added Li atom in a-ZrB₂, geometry-optimized from the largest cavities, site average by PBEsol on r2SCAN geometries (remark: not checked against measurements; a learned potential made the glass) -> solution energy relative to bulk Li 0.20 eV
amorphous Ga-Zn oxide (Ga:Zn = 5:1), Ga atom (bonded to 5 O; to 4 O without the defect; 3.44 Å from the defect) at interstitial H (charge +1; as a hydroxyl; nearest metals Ga at 2.4 Å, Ga at 2.4 Å, Ga at 2.6 Å, Zn at 2.7 Å and Zn at 3.1 Å) by LAK on r2SCAN geometries (remark: such values missed their lab check; a learned potential made the glass) -> NQCC C_Q for Ga-71 -5.6 MHz
amorphous In-Ga-Zn oxide (In:Ga:Zn = 5:1:6), O atom (bonded to 2 In and 1 Zn at 1.91 to 2.16 Å), defect-free, quenched sample 7 by DFT-r2SCAN (remark: such values missed their lab check; a learned potential made the glass) -> ¹⁷O quadrupole coupling C_Q (eQV_zz/h) 4.12 MHz, η (EFG) 0.64
cubic AsGa, Ti atom occupying a Ga lattice site, charge -1, spin 1, about Td symmetry, nucleus: Ti with 4 As at 2.54 Å, part of the defect and with the most spin by DFT-HSE06 -> spin density integrated over the atom's Voronoi cell 1.729 electrons, net s-electron spin within the atom's projector augmented-wave sphere 0.015 electrons, integrated p spin density inside the atomic PAW sphere 0.012 electrons, d-projected spin magnetization within the atom's PAW sphere 1.436 electrons
amorphous In-Ga-Zn-O (In:Ga:Zn = 1:3:6), O atom (bonded to 1 Ga and 2 Zn; 2.55 Å from the defect) at an O vacancy with one H 2.3 Å away (charge -1; as H on metal; the missing O was bonded to 1 Ga and 3 Zn; the metals nearest to the vacant site are Ga at 1.5 Å, Zn at 1.7 Å, Zn at 1.7 Å, Zn at 2.6 Å and In at 3.4 Å) by HSE06 on r2SCAN geometries (remark: such values missed their lab check; a learned potential made the glass; metals trap two of the electrons, and in HSE06 such forms are almost never as stable as charge +1) -> ¹⁷O quadrupole coupling C_Q (eQV_zz/h) 5.06 MHz
gas-phase ligand exchange Ru(CH2CHCH2)2(cod) + SiH3N(CH3)2 → Ru(CH2CHCH2)(N(CH3)2)(cod) + SiH3CH2CHCH2, cod: 1,5-cyclooctadiene by ωB97M-V//ωB97X-D3(BJ) -> κ_Eckart (highest TS, 100 °C) 1, κ_Eckart (highest TS, 200 °C) 1, κ_Eckart (highest TS, 300 °C) 1, κ_Eckart (highest TS, 400 °C) 1
isolated W atom adsorbed on Ru(0001) covered by two pseudomorphic Pt overlayers by transition-state theory on PBEsol (remark: not checked against measurements; the adatom is metastable, as it's lower once it enters or rearranges the surface; the added element's arrangement is assumed; the prefactor is assumed, and may be tenfold off) -> k_hop per path along the easiest direction (T = 25 °C) 1.4e+10 s⁻¹, k_hop per path along the easiest direction (T = 100 °C) 6.1e+10 s⁻¹, k_hop per path along the easiest direction (T = 250 °C) 3.4e+11 s⁻¹
reaction Rh(C2H4)2(Cp)* + O* → Rh(cyclo[CCHCHCHCH])(C2H4)2* + OH* on Rh(211) precovered with 7.9 O per nm², 1.78 nm² surface supercell by RPBE//rev-vdW-DF2 (remark: the layer rearranges into a higher form than its reference, and a lower one may exist; an adsorbate's ring lies on the surface, and has nearly left its metal; an adsorbed state may be short-lived) -> E_a relative to separately adsorbed reactants 1.40 eV
α-cristobalite SiO2(101) with 4.9 single silanols per nm², band of the bend of OH bonded to Hf and Si (mixed with the Si-O stretch of OH bonded to Si; bend of OH bonded to Si; the higher in wavenumber of 2 such; 2 modes per cell) at the reacting site before the step Hf-O-H* + SiCl4 → Hf-O-SiCl3* + HCl (earlier: HfCl4 binds at O-H and loses Cl as HCl, then H2O replaces the grafted group's Cl with OH, releasing HCl (three times)), 1.6 nm² cell by DFT-PBEsol (remark: not checked against measurements) -> IR band intensity per simulation cell (electric field along the surface normal) 230 km/mol
all-amorphous Al₂O₃-on-InGa₃Zn₂O₈ stack, O atom (bonded to 1 Ga at 1.95 Å, 1 W at 1.96 Å and 1 Zn at 2.00 Å; bonded to the added W; 1.6 Å into the amorphous InGa3Zn2O8 from the interface) at W on Ga's site with added H (charge +4; 2.5 Å into the amorphous InGa3Zn2O8 from the interface) in a stack by HSE06 ΔSCF (remark: atoms' shifts narrowly missed their lab check; one small model of the interface; includes a wider rearrangement of the stack; an unsure alignment; a lower structure may be missing) -> defect-induced shift in the O 1s binding energy of the same atom 1.15 eV
zinc-blende InP [F-43m], O on P's site next to Si on In's site, charge +1, spin 1/2, about Cs symmetry, nucleus: In with 4 P at 2.55 to 2.59 Å, 4.19 Å from the atom with the most spin, mean of 2 alike by PBEsol on HSE06 geometries (remark: this charge is never the stable one) -> spin density integrated over the atom's Voronoi cell 0.008 electrons
Al(CH₃)ClF on the mixed aluminum/ruthenium-terminated RuAl (110) surface by rev-vdW-DF2 (remark: this method missed its lab check on binding energies) -> G_ads (harmonic), 10 Pa, 200 °C -0.61 eV, G_ads (harmonic), 10 Pa, 300 °C -0.34 eV, G_ads (harmonic), 10 Pa, 400 °C -0.07 eV
hexagonal GaN (P63mc) with Zr substituting for 6.25% of the Ga atoms (2.7×10²¹ cm⁻³), periodic neutral impurities, r2SCAN lattice of the undoped host, spin-orbit coupling neglected by TASK on r2SCAN geometries (remark: the same calculation in HSE06 missed its lab check; dopant states pin the Fermi level, so the carrier count is an estimate) -> Fermi energy referenced to the VBM 4.527 eV, increase in the optical gap ΔE_g,opt 1.766 eV
bare (0001) face of beta-Si₃N₄, surface Si atom (bonded to 3 N, and to Cl of the adsorbate; 0.2 Å below the adsorbate-free surface's top heavy atom; one of 2 alike) beside reacted Cl2 (split into 2 × Cl (on Si)), 0.67 nm⁻² coverage by r2SCAN+rVV10 (remark: the surface is metastable, as it has a lower form; other products may be lower) -> length of the shortest silicon–nitrogen bond 1.70 angstrom, d_max(Si–N) 1.78 angstrom, bond length between surface Si and adsorbate Cl 2.01 angstrom
gaseous SnF2I, name: difluoroiodotin by G0W0@ωB97X-D3(BJ)//ωB97X-D3(BJ) (remark: not checked against measurements) -> BE of occupied level 13 (levels counted from the highest, degeneracies grouped) 22.0 eV, BE of occupied level 14 (levels counted from the highest, degeneracies grouped) 35.4 eV
conversion of surface-bound H₂O₂ to surface-bound OOH and one H adatom on Ir(111) with acac preadsorbed at an areal density of 3.1 nm⁻², 1.61 nm² cell, acac: acetylacetonate by harmonic transition-state theory on optB88-vdW//rev-vdW-DF2 (remark: the same calculation in rev-vdW-DF2 missed its lab check on clean surfaces' barriers; the layer has a lower arrangement that the search missed; the search may have missed a lower arrangement of the layer) -> log10 k_fwd (s⁻¹) at 200 °C 7.5, log10 k_fwd (s⁻¹) at 300 °C 8.1, log10 k_fwd (s⁻¹) at 400 °C 8.6
cubic Y2O3 [Ia-3], Ca on Y's site next to Hf on Y's site, charge +1, spin 1/2, on the Y site with 6 O at a mean 2.28 Å and the Y site with 6 O at a mean 2.28 Å, about C1 symmetry, nucleus: O with 4 Y at 2.26 to 2.35 Å, 2.83 Å from the atom with the most spin by r2SCAN on HSE06 geometries (remark: in a test radical the isotropic part was over 25% off the all-electron value) -> isotropic ¹⁷O hyperfine constant A_iso -12.6 MHz, ¹⁷O anisotropic HFCC A_aniso (A∥ = A_iso + 2A_aniso) -14.8 MHz
4H-CSi, defect pair of C on the Si site and a vanadium atom occupying a Si lattice site, 4H polytype, charge -1, spin 1, on the quasi-cubic site of Si and the quasi-cubic site of Si, about C1 symmetry, nucleus: V with 4 C at 2.01 to 2.05 Å, part of the defect and with the most spin by PBEsol on HSE06 geometries -> spin density integrated over the atom's Voronoi cell 1.671 electrons
wurtzite AlN [P63mc], Sb on N's site, net spin 3 μB at charge +3 and 2 μB at charge +2 by DFT-r2SCAN (remark: the spin is unsure; such values missed their lab check) -> PL band width W(0 K) for electron capture by the +3 state 0.49 eV
monoclinic Ga₂O₃, defect pair of an Al atom occupying a Ga lattice site and a Ca atom occupying a Ga lattice site, charge +1, spin 1, on the Ga site with 6 O at a mean 2.00 Å and the Ga site with 6 O at a mean 2.00 Å, about C1 symmetry, nucleus: O with 2 Ga at 1.90 to 2.07 Å and 1 Ca at 2.31 Å, with the most spin by DFT-HSE06 -> integrated p spin density inside the atomic PAW sphere 0.680 electrons
palladium silicide PdSi [No. 62], MnP-type, b < a < c, uniaxial tension along [010], all other stress components relaxed by RPBE (remark: the same calculation in r2SCAN missed its lab check; in r2SCAN an instability sets in before the peak) -> ideal tensile strength (first maximum of the true stress) 12.2 GPa
monoclinic O₂Zr [No. 14], N at an interstitial site, spin-polarized, total moment 0 μB at charge state -1 and 1 μB at charge state -2 by HISS (remark: a lower electronic state was found; one charge is never the lowest (negative U); such values missed their lab check) -> vertical optical ionization energy, electron to the conduction band, initial charge state -2 4.55 eV
Ge [No. 227], (111) cleavage, split where the atomic layer spacing is 2.46 Å by DFT-r2SCAN -> decohesion stress at 1.4 Å opening without atomic relaxation 10.7 GPa, decohesion stress at 1.9 Å opening without atomic relaxation 3.97 GPa, decohesion stress at 2.6 Å opening without atomic relaxation 0.97 GPa, decohesion stress at 3.6 Å opening without atomic relaxation 0.21 GPa
cubic In₂O₃, Tc atom occupying an In lattice site, In site, CN = 6 (O), d_avg = 2.19 Å, M = 1 μB (q = +3), 2 μB (q = +2) by DFT-r2SCAN (remark: such barriers missed their lab check, and real ones can be far lower) -> Marcus barrier for conduction-band electron capture by the +3 charge state 0.10 eV